Calculated properties

Ti2ZnN MAX phase, +2% biaxial strain parallel to (0001), zero out-of-plane strain by DFT-PBEsol → density of states within about 0.2 eV of the Fermi energy 0.483 states/eV per atom, strain-induced change in total energy 11.85 meV per atom, mean in-plane stress (negative in compression) 7.332 GPa
Pb5Ge2Si3 (R3m) by MS1 → density of states within about 0.2 eV of the Fermi energy 0.441 states/eV per atom
A15 iron, biaxial ε_∥ = +2.4%, (001) plane by PBEsol+SOC → density of states within about 0.2 eV of the Fermi energy 1.140 states/eV per atom, maximum on-site orbital magnetic moment (absolute value) 0.049 Bohr magnetons
LaYCu4 (F-43m) by DFT (r2SCAN) → density of states within about 0.2 eV of the Fermi energy 0.946 states/eV per atom, intraband plasma frequency ω_p (isotropic average) 4.083 eV, (ρλ)_avg over directions 9.994 10⁻¹⁶ Ω m²
Li3Ga (Fm-3m), -1.2% biaxial strain in the (110) plane by MS2 → density of states within about 0.2 eV of the Fermi energy 0.385 states/eV per atom, avg. Fermi velocity v_F 8.267 10⁵ m/s, strain-induced change in total energy 1.282 meV per atom, mean in-plane stress (negative in compression) -1.063 GPa
RuPdZn2 (Fm-3m) by HISS → density of states within about 0.2 eV of the Fermi energy 0.432 states/eV per atom, avg. Fermi velocity v_F 8.046 10⁵ m/s, Hill shear modulus 85.40 GPa, modulus of elasticity (Hill average) 221.4 GPa, elastic constant C11 258.3 GPa, elastic constant C12 143.0 GPa
Sc3ZnC (P6_3/m) by DFT (r2SCAN) → density of states within about 0.2 eV of the Fermi energy 0.675 states/eV per atom
VNi6Bi (P4/mmm), biaxial ε_∥ = -1%, (001) plane by DFT-PBEsol (remark: doubtful: the average over energy may be far from the value at the Fermi level itself, and can even change the other way) → density of states within about 0.2 eV of the Fermi energy 0.807 states/eV per atom